| compound | symmetry | system | method | remark | result |
|---|---|---|---|---|---|
| C₁₂H₁₂Br₂N₂Zn(012̄) | No. 2 | terminated by Br over H, from the bulk band edges | HSE06 | - | electron affinity 2.53 eV |
| orthorhombic SrSnO3 | Pnma | interstitial Sr | HSE06 | further charges may be stable | transition level above valence band (+2/+1) 3.46 eV; transition level below conduction band (+2/+1) 0.08 eV; transition level above valence band (+1/0) 3.51 eV; transition level below conduction band (+1/0) 0.02 eV |
| Gd2WO6 | P212121 | (001) surface, ending in O over O, O and W | r²SCAN | - | filled surface states above valence top 0.55 eV; tensile surface stress averaged over directions 0.3 N/m |
| Sr5Ti2N6 | C2/c | S on N's site, site 8f at 0.21 0.1 0.43 | r²SCAN with HSE06 band edges | further charges may be stable | transition level above valence band (+1/0) 1.68 eV; transition level below conduction band (+1/0) 0.91 eV |
| HfTi₃O₈ | No. 2 | Cr-on-Hf substitution | HSE06 | - | transition level above valence band (+2/+1) 0.49 eV; transition level below conduction band (+2/+1) 3.57 eV; transition level above valence band (+1/0) 0.85 eV; transition level below conduction band (+1/0) 3.21 eV; transition level above valence band (0/-1) 1.59 eV; transition level below conduction band (0/-1) 2.47 eV |
| β-Ga2O3 | C2/m | S on O's site next to Zr on Ga's site | HSE06 | S_O–Zr_Ga(+5) may not be converged; the host may rearrange around S_O–Zr_Ga(+5) | metastable transition level above valence band (+5/+4) 1.49 eV; metastable transition level below conduction band (+5/+4) 2.69 eV |
| Ni₂Pt(001) | No. 12 | terminated by a half-occupied layer of Ni over Ni and Pt | r²SCAN | - | work function 4.58 eV |
| Ga₀.₇₅In₀.₂₅N | No. 186 | random alloy | r²SCAN | - | volume 12.3 Å³ per atom |
| wurtzite GaN | P63mc | Be on Ga's site next to F on N's site | HSE06 | - | transition level above valence band (+1/-1) 3.07 eV; transition level below conduction band (+1/-1) 0.12 eV |
| zinc-blende GeSi | - | P-on-Ge substitution | r²SCAN with HSE06 band edges | further charges may be stable | transition level above valence band (+1/0) 1.03 eV; transition level below conduction band (+1/0) 0.07 eV |
| CaAgP | No. 189 | La-on-Ca substitution | r²SCAN with HSE06 band edges | - | transition level above valence band (+1/0) 0.15 eV; transition level below conduction band (+1/0) 0.01 eV |
| Cu2InGaS4 | I-4 | (101) surface, ending in Cu over S, from the bulk band edges | HSE06 | - | ionization potential 5.88 eV |